Computed values

LuO (lutetium monoxide) (Fm3̄m, cubic) was studied in r2SCAN, where its volume equals 12.8 Å³ per atom. Within r2SCAN, O₆OsPb₂Sc (Ima2, orthorhombic) is found to have an energy of formation of -1.78 eV per atom. Within r2SCAN, GePtRh₃Zn₃ (R3m, rhombohedral) is found to have an energy of formation of -0.57 eV per atom. Within r2SCAN, As₂Ir₂Sr (I4/mmm, tetragonal) is found to have a density of 10.23 g/cm³, a cohesive energy of 5.05 eV/atom and a states at Fermi level of 0.413 per eV per atom. Within r2SCAN, Mn3Zn2Ge5 (P3) is found to have a volume of 17.3 Å³ per atom. Within r2SCAN, inverse Heusler Fe₂GeRh is found to have a largest atomic moment of 3.02 μB, a magnetisation of 1.25 T, a size of the spin polarisation at Fermi level of 22 % and a lead of parallel spins over the best other order of 137 meV per magnetic atom. Within r2SCAN, TaO₂ (tantalum(IV) oxide) (P2₁/c, monoclinic) (no spin) is found to have an energy of formation of -2.85 eV per atom. Mn₂O₆Zr (P4₂/mnm, tetragonal) was studied in r2SCAN, where its largest atomic moment equals 2.43 μB, its magnetisation equals 0.00 T and its lead of parallel spins over the best other order equals -56 meV per magnetic atom. Mo₂O₇Zr (Pc, monoclinic) was studied in r2SCAN+rVV10, where its density equals 5.58 g/cm³, its energy above competing phases equals 34 meV/atom, its cohesive energy equals 6.39 eV/atom and its states at Fermi level equals 0.11 per eV per atom. Within r2SCAN, the (021) surface of CaSc2O4 (Pmmn) is found to have a surface energy of 1.12 J/m². MnTc2O6 (P-31m) was studied in r2SCAN, where its density equals 6.56 g/cm³ and its cohesive energy equals 5.40 eV/atom. Within r2SCAN, Sr8Ru4WTeO24 (C2/m) is found to have a bulk modulus of 122 GPa.